Compound & Space group & Case & Functional & Interatomic distance of the most elongated Ti-Si neighbor pair at 0% applied shear strain [Å] & Interatomic distance of the most elongated Ti-Si neighbor pair at 1.4% applied shear strain [Å] & Interatomic distance of the most elongated Ti-Si neighbor pair at 3.5% applied shear strain [Å] & Interatomic distance of the most elongated Ti-Si neighbor pair at 7% applied shear strain [Å] & Interatomic distance of the most elongated Ti-Si neighbor pair at 10.5% applied shear strain [Å] & Interatomic distance of the most elongated Ti-Si neighbor pair at 14% applied shear strain [Å] \\
\hline
TiSi2 & Cmcm & C49 structure, axes a < c < b, in shear on (010) along [100], other stresses relaxed & r²SCAN & 2.658 & 2.676 & 2.705 & 2.758 & 2.817 & 2.883 \\